Calculated properties

H-covered Si(111), reaction H* + H* → H2(g) (recombinative desorption) at two neighbouring top atoms (Si-H and Si-H), 1.15 nm² cell / r2SCAN+rVV10 / ZPE correction to the barrier -0.11 eV / zero-point correction to ΔE_rxn, to the separated products -0.16 eV
the aqueous cleavage of the Si-O bond of Si(OH)3-OGa(OH)2(H2O) (a cluster model of a silicate of Ga) by H3PO4, 3 further explicit waters, etchant at 1 mol/L, associative path / ωB97M-V/SMD//B3LYP-D4 (remark: this method missed its lab check; the change with temperature is unreliable; the metal has fewer neighbors than in many solids, so may react far more easily than its film; the metal may hold too few waters; forms with a further bridge, which can be much lower, were left out) / overall free-energy barrier ΔG‡ (80 °C, largest climb from the reactants or any earlier minimum) 67.6 kJ/mol / log10 of the Eyring rate constant per bond (s⁻¹) at 80 °C and 1 M etchant 2.9 / overall free-energy barrier ΔG‡ (160 °C, largest climb from the reactants or any earlier minimum) 81.3 kJ/mol / log10 of the Eyring rate constant per bond (s⁻¹) at 160 °C and 1 M etchant 3.2
surface decomposition of SiBrI2* to SiBrI* + I* on the Si termination of NbSi2(10-12) / r2SCAN+rVV10//rev-vdW-DF2 (remark: the same calculation in rev-vdW-DF2 missed its lab check) / E_TS − E_IS, with the adsorbed reactant as initial state 0.07 eV
elementary step *Al(acac)(CH3) → *Al(CH3) + *acac on Al3Sc(111) (Al/Sc-terminated), acac: acetylacetonate / harmonic transition-state theory on r2SCAN+rVV10//rev-vdW-DF2 (remark: the same calculation in rev-vdW-DF2 missed its lab check on barriers; DFT didn't follow the whole path) / log10 of the forward rate constant in s⁻¹ at 200 °C 7.3 / log10 of the forward rate constant in s⁻¹ at 300 °C 8.2 / log10 of the forward rate constant in s⁻¹ at 400 °C 8.8 / log10 of the reverse rate constant in s⁻¹ at 300 °C, per site at unit coverages 7.7
SnCl2⁻ formation through loss of neutral AsH3 in DEA to gaseous SnCl2(AsH3) / PBE0-D3(BJ)//ωB97X-D3(BJ) (remark: not checked against measurements) / reaction threshold energy from thermochemistry at 0 K -1.22 eV
amorphous Al2O3 with 7.2 OH/nm², reaction O-H* + Mo(NtBu)2(NMe2)2 → O-Mo(NtBu)2(NMe2)* + HNMe2 (Mo(NtBu)2(NMe2)2 = bis(tert-butylimido)bis(dimethylamido)molybdenum) at a full inhibitor layer of ethanol (bound by EtOH + OH* → C2H5O* + H2O; 5.4 per nm²), less one molecule per cell,, 1.11 nm² cell, gas at 10 Pa / transition-state theory on ωB97M-V//r2SCAN+rVV10 (remark: not checked against measurements; crowded by its periodic images; from a constrained structure, not a true saddle; one patch of a glass that a learned potential made; the slab has a lower form; the top may be a constrained point on the way into the layer; with estimated vibrations) / log10(r_net / s⁻¹) per site at 150 °C, competing reactions neglected -22.0 / log10(r_net / s⁻¹) per site at 250 °C, competing reactions neglected -19.3 / log10(r_net / s⁻¹) per site at 350 °C, competing reactions neglected -17.4
gaseous pentacarbonyliron (Fe(CO)5), O atom (bonded to C; the higher in binding energy of 2 such; one of 2 alike), isolated molecule / r2SCAN on r2SCAN+rVV10 geometries / Bader effective charge of oxygen in the ground state -1.13 e / net Bader charge of the core-ionized oxygen atom, core-hole charge included -0.66 e
amorphous Ga-Zn-O with Ga:Zn = 1:1, Ga atom (bonded to 4 O; 3.68 Å from the defect) at an O vacancy (charge 0; the missing O was bonded to 1 Ga and 2 Zn; nearest metals Ga at 1.4 Å, Zn at 1.6 Å, Zn at 2.2 Å, Ga at 3.1 Å and Ga at 3.5 Å) / r²SCAN (remark: not checked against measurements; a learned potential made the glass; with the core hole its sign may differ) / initial-state contribution to the Ga 1s binding energy shift from the average over Ga atoms in the defect-free film -0.18 eV / initial-state chemical shift of the Ga 1s XPS binding energy from the same atom's defect-free value -0.07 eV
near-interface oxygen vacancy in a-Al2O3/a-In3GaZn2O8, 6.8 Å into the amorphous In3GaZn2O8 from interface 1, at a site bonded to 1 Ga + 1 In + 2 Zn / r²SCAN (remark: one site in one model; one charge is only metastable; the glass itself may hold the carrier; includes a wider rearrangement of the stack; not converged with the cell's size; an unsure charge correction; a lower structure may be missing; the same calculation in HSE06 missed its lab check) / +2/+1 CTL referenced to the VBM of amorphous In3GaZn2O8 1.32 eV / +2/0 CTL referenced to the VBM of amorphous In3GaZn2O8 1.34 eV
gas-phase reaction PI → P + I / ωB97M-V//PBE0-D3(BJ) / bond strength as the dissociation enthalpy at T = 298 K 205.2 kJ/mol / G(products) − G(reactants) at 298 K and 1 bar 179 kJ/mol / G(products) − G(reactants) at 500 K and 1 bar 161 kJ/mol / G(products) − G(reactants) at 700 K and 1 bar 142 kJ/mol
TiO2 in the rutile structure with Al on 2 of the Ti sites and 1 O site left vacant in 16 formula units, lowest arrangement found, (101) film at -1% biaxial strain, space group P1, the ideal rutile cell's axes, single domain at 0 K and fixed strain / GGA-PBEsol (remark: the same calculation in r2SCAN+rVV10 missed its lab check; the rutile cell can't hold a distortion that may lower it; for one orientation of the dopants; seems to include a switch that may be irreversible; the cell is polar, so this may be a frozen ferroelectric's response; undoped rutile TiO2 comes out much too soft) / relative permittivity normal to the film between −1 and +1 MV/cm 226 / out-of-plane polarization change ΔP_⊥ under a field of 1 MV/cm applied in the stiffer sense 17.00 μC/cm² / stored energy density U (E = 1 MV/cm, out of plane, stiffer polarity) 5.50 J/cm³
cubic zirconium monophosphide / TASK (remark: not checked against measurements) / ρ₀ × λ, isotropic constant electron mean free path 9.41 ×10⁻¹⁶ Ω m²